Computed values

| Formula | Space group | Functional | Calculated VBM–CBM gap [eV] |
|---|---|---|---|
| CoF5La | C2/c | HSE | 5.1 |